- ordered Cd0.25Zn0.5Hg0.25S0.25Te0.75 in Amm2: GGA-PBEsol bulk modulus B0 49 GPa
- ordered Zn0.75Cd0.25S0.5Se0.5 in Cm: GGA-PBEsol bulk modulus B0 66 GPa
- ZnB2O4 in C2/c: HISS bulk modulus B0 112 GPa
- Mg3ZnSe4 in R-3m: PET-OMAD-S (machine-learned potential) bulk modulus B0 66 GPa